{"formula": "LaYScAlO6", "sg": "R3", "xc": "PBE", "remark": "doubtful: the cell and its end members may not have kept one structure", "alloy formation enthalpy from the R3̄ parent compounds La₂ScAlO₆ and Y₂ScAlO₆ [meV/atom]": 4.535}